DFT results

Ga<sub>2</sub>Se<sub>3</sub> in C2/m, two-dimensional (2D) nanosheet, 1 layer thick
functional: PBEsol+D3(BJ)
conduction band minimum below the vacuum level: 3.82 eV

In4P3As in Pm, Si substituting for In (site 1 of 8), 1 in 16
functional: HSE06
remark: doubtful
theoretical maximum gap around the Fermi energy: 0.791 eV
net spin magnetisation per cell: 0.250 μB
largest single-site spin moment (m<sub>max</sub>): 0.034 μB

Y6As2Sb3Bi in P-1, Ge substituting for Sb (site 2 of 2), 1 in 12
functional: r2SCAN
cell length a: 4.298 Å
lattice parameter b: 8.631 Å
c-axis length: 9.622 Å
mean dopant–neighbour distance over the 6 closest atoms: 2.981 Å
ΔV<sub>atom</sub>/V<sub>atom</sub>: -0.586 %

MgSnIn<sub>4</sub>S<sub>8</sub> in R3m, Pb<sub>In</sub> (6-fold site), 1/8 substitution
functional: N12
density of states within about 0.4 eV of the Fermi energy: 0.152 states/eV per atom

ordered Hf<sub>3</sub>Co<sub>2</sub>Si<sub>0.5</sub>Ge<sub>2.5</sub> in Cm
functional: SevenNet-0 (machine-learned potential)
ΔH<sub>f</sub>: -0.73 eV atom⁻¹

Na<sub>2</sub>NbF<sub>6</sub> in P4<sub>2</sub>/mnm, Sn<sub>Nb</sub>, 1/4 substitution
functional: PBEsol
density of states within about 0.4 eV of the Fermi energy: 0.740 states/eV per atom

BaAl<sub>2</sub>Sn<sub>2</sub>(100) slab in I4/mmm, 4.7 Å slab
functional: r2SCAN
remark: doubtful
density of states within about 0.2 eV of the Fermi energy: 0.355 states/eV per atom

PtGeTe in Pca2<sub>1</sub>, neutral V<sub>Te</sub>, 24-atom supercell
functional: mTASK
theoretical HOMO-LUMO energy gap ΔE<sub>HL</sub>: 0.098 eV

C<sub>3</sub>N<sub>2</sub>H<sub>4</sub>I in C2/m, two-dimensional (2D) nanosheet, 1 layer thick
functional: HSEsol
theoretical direct band gap: 3.740 eV

tetragonal SrHfO<sub>3</sub> in I4/mcm, W<sub>Hf</sub>, 1/6 substitution
functional: PBEsol
remark: doubtful: the moment doesn't fit the electron count, so bands are partly filled on this k-mesh
theoretical maximum gap around the Fermi energy: 2.422 eV
theoretical HOMO-LUMO energy gap ΔE<sub>HL</sub>: 0.000 eV
measured: undoped SrHfO3 (cubic perovskite, Pm-3m): band gap 6.1 eV

MnPd<sub>4</sub>Al<sub>5</sub> in P4/mmm
functional: PBEsol
mean atomic volume: 13.7 Å3/atom

Sn<sub>2</sub>BiSbSe<sub>4</sub>S in Cm
functional: PET-OMAD-S+D3(BJ) (machine-learned potential)
remark: doubtful: the cell and its end members may not have kept one structure
energy of mixing ΔE<sub>mix</sub> (reference states: Sn<sub>2</sub>BiSbSe<sub>5</sub> and Sn<sub>2</sub>BiSbS<sub>5</sub>, both in space group Cm): 11.03 meV atom⁻¹